Calculated properties

Al1 N5 Sc2 Y2 [Cm, No. 8], uniaxial [100] strain of -3.6% by PET-MAD-S 1.6+D3(BJ) (machine-learned potential) => volume 12.0 Å³/atom
In8 S2 Se3 Te3 [Pm, No. 6] by r2SCAN+D3(BJ) => electron effective mass 0.12 m_e